Calculated properties

Formula & Case & Theory & Remark & Defect transition level (-1/-2) above EV of In0.5Ga0.5As [eV] \\
\hline
an As dangling bond (backed by two Ga and one In) with added F near the interface of Al2O3 on In0.5Ga0.5As(110) & 0.6 Å into the In0.5Ga0.5As from interface 1, the upper (110) face of In0.5Ga0.5As against Al2O3 & HSE06 & one site in one model; one charge is only metastable; a lower structure may be missing; the passivant doesn't stay bonded at the defect; the defect moves or rebonds away from this site; this method missed its lab check & -0.06 \\